bond scission of adsorbed CH3C(CH2)O that gives CH3CCH2* and O* on molybdenum (110); optB88-vdW//rev-vdW-DF2 (remark: the same calculation in rev-vdW-DF2 missed its lab check); forward activation barrier from the adsorbed reactant 0.64 eV
surface step SiH2OC(CH3)(CHC(CH3)(O))* → SiHOC(CH3)(CHC(CH3)(O))* + H* on the Ir(211) surface; rev-vdW-DF2 (remark: this method missed its lab check; a pose with a barely broken bond is lower; the saddle is mainly another motion than the bond's breaking); forward activation barrier from the adsorbed reactant 0.21 eV
bond scission of adsorbed CH3C(C)CH2 that gives CH3C(C)CH* and H* on ruthenium (10-11); rev-vdW-DF2 (remark: this method missed its lab check); forward activation barrier from the adsorbed reactant 0.29 eV
*SiClI2 → *SiI2 + *Cl on NiSi2(111) (Si-terminated); optB88-vdW//rev-vdW-DF2 (remark: the same calculation in rev-vdW-DF2 missed its lab check; a reactant or product has no intact minimum); forward activation barrier from the adsorbed reactant 0.72 eV
surface reaction AlH(N(CH3)2)(ads) → AlH(ads) + N(CH3)2(ads) on RuAl(100) with Al termination; r2SCAN+rVV10//rev-vdW-DF2 (remark: the same calculation in rev-vdW-DF2 missed its lab check); forward activation barrier from the adsorbed reactant 1.36 eV
reaction Ni(iPr-amd)* → Ni* + iPr-amd* on Al/Ni-terminated NiAl(110), iPr-amd: N,N'-diisopropylacetamidinate; r2SCAN+rVV10//rev-vdW-DF2 (remark: the same calculation in rev-vdW-DF2 missed its lab check); forward activation barrier from the adsorbed reactant 0.99 eV
reaction AlH(acac)* → Al(acac)* + H* on Al/Ir-terminated IrAl(110), acac: acetylacetonate; RPBE//rev-vdW-DF2 (remark: a bond is so stretched that an adsorbate may be little more than its pieces); forward activation barrier from the adsorbed reactant 0.21 eV
dissociation of adsorbed SiCl2SiCl3 into adsorbed SiCl3 and SiCl2 on the Si-terminated NbSi2(10-12) surface; RPBE//rev-vdW-DF2 (remark: the saddle has no imaginary mode on a rigid slab); forward activation barrier from the adsorbed reactant 0.74 eV
H atom transfer from adsorbed Si3H8 to the Si-terminated C54-TiSi2(111) surface, leaving SiH3SiHSiH3*; RPBE//rev-vdW-DF2 (remark: it probably has a faster way to split; the reactant is unbound in this method, so this means little; the top lies below the separated reactants or products); forward activation barrier from the adsorbed reactant -0.18 eV
CH2(ads) → CH(ads) + H(ads) on TiN(100) with mixed N/Ti termination; optB88-vdW//rev-vdW-DF2 (remark: the same calculation in rev-vdW-DF2 missed its lab check); forward activation barrier from the adsorbed reactant 1.03 eV
the reaction CH2CCH* → CHCCH* + H* on Rh(211); optB88-vdW//rev-vdW-DF2 (remark: the same calculation in rev-vdW-DF2 missed its lab check); forward activation barrier from the adsorbed reactant 0.62 eV
Cl loss from SiClF* to give SiF* and Cl* on the Si-terminated (10-11) facet of hexagonal-phase MoSi2; RPBE//rev-vdW-DF2 (remark: the surface itself rearranges); forward activation barrier from the adsorbed reactant 0.53 eV
decomposition of adsorbed MoO2(NH2)Br2 to adsorbed MoO2Br2 and NH2 over the Mo/N-terminated (001) surface of β-Mo2N; RPBE//rev-vdW-DF2 (remark: further bonds break past the saddle); forward activation barrier from the adsorbed reactant 0.58 eV
*SiFI2 → *SiFI + *I on CoSi2(111) (Si-terminated); RPBE//rev-vdW-DF2; forward activation barrier from the adsorbed reactant 0.06 eV
surface reaction MoI(ads) → Mo(ads) + I(ads) on Si-terminated Mo3Si(110); optB88-vdW//rev-vdW-DF2 (remark: the same calculation in rev-vdW-DF2 missed its lab check); forward activation barrier from the adsorbed reactant 0.91 eV
reaction Cu(cyclo[CCHCHCHCH])* → Cu* + cyclo[CCHCHCHCH]* on Al-terminated θ-CuAl2(001); r2SCAN+rVV10//rev-vdW-DF2 (remark: the same calculation in rev-vdW-DF2 missed its lab check; the saddle has no imaginary mode on a rigid slab; the surface itself rearranges); forward activation barrier from the adsorbed reactant 0.08 eV
COH* -> CO* + H* on RhSi(011) with the MnP structure, Si-terminated, in the b < a < c setting; rev-vdW-DF2 (remark: this method missed its lab check); forward activation barrier from the adsorbed reactant 0.33 eV
bond scission of adsorbed SiH2 that gives SiH* and H* on tungsten (110); rev-vdW-DF2 (remark: this method missed its lab check); forward activation barrier from the adsorbed reactant 0.03 eV
the reaction C2H4* → 2 CH2* on Al/Co-terminated CoAl(110); r2SCAN+rVV10//rev-vdW-DF2 (remark: the same calculation in rev-vdW-DF2 missed its lab check; the energy of spin polarization is rev-vdW-DF2's; the program warned about an electronic state; the slab's lower magnetic state isn't used); forward activation barrier from the adsorbed reactant 1.37 eV; TS energy vs. gas-phase reactant -0.31 eV
dissociation of adsorbed CH3C(C)CH2 into adsorbed CH3CC and CH2 on the Al-terminated Al3Ta(110) surface; RPBE//rev-vdW-DF2; forward activation barrier from the adsorbed reactant 1.12 eV
elementary step Al(CH3)ClI* → AlClI* + CH3* on Al3Sc(111) with mixed Al/Sc termination; rev-vdW-DF2 (remark: this method missed its lab check); forward activation barrier from the adsorbed reactant 1.01 eV; TS energy vs. gas-phase reactant -1.07 eV
cleavage of a bond to Cl in SiClOCH(CH2N(CH3)2)(CH3)* forming SiOCH(CH2N(CH3)2)(CH3)* and Cl* on δ-Ni2Si(100) with Ni termination (lattice constants b < a < c); optB88-vdW//rev-vdW-DF2 (remark: the same calculation in rev-vdW-DF2 missed its lab check; the barrier may be far too high, as the path may not begin at the reactant's lowest pose); forward activation barrier from the adsorbed reactant 0.54 eV
TiI* → Ti* + I* on Al-terminated γ-TiAl(110); optB88-vdW//rev-vdW-DF2 (remark: the same calculation in rev-vdW-DF2 missed its lab check); forward activation barrier from the adsorbed reactant 0.86 eV